Computed values

r2SCAN ΔSCF on r2SCAN+rVV10 geometries predicts that a surface Al atom (bonded to 3 N, and to O of the adsorbate; level with the adsorbate-free surface's top heavy atom; Al-N 1.87 to 1.90 Å, Al-adsorbate O 1.88 Å; one of 3 alike) beside intact adsorbed W(CO)6 on pristine AlN(10$\bar{1}$0) (surface concentration Γ = 1.08 nm⁻²) (remark: its lab check passed, but had no case like this; its calibration, in a metal, may not carry over; at best metastable, as a reacted form is lower; a bond of the surface opens) has a core-level Al 2p3/2 binding energy (from the vacuum level of the adsorbate-free surface, calibrated to one measured line) of 78.86 eV.
HSE06 ΔSCF on r2SCAN+rVV10 geometries gives a surface Al atom (bonded to 3 O, and to O of the adsorbate; 0.6 Å below the adsorbate-free surface's top heavy atom) beside reacted EtOH (split into C2H5O (on Al) and H (on O)) on bare amorphous Al2O3 (coverage 0.90 per nm²) (remark: one small patch, and a learned potential made the glass; its calibration, in a metal, may not carry over; other products may be lower) a core-level Al 2p3/2 binding energy (from the vacuum level of the adsorbate-free surface, calibrated to one measured line) of 79.93 eV.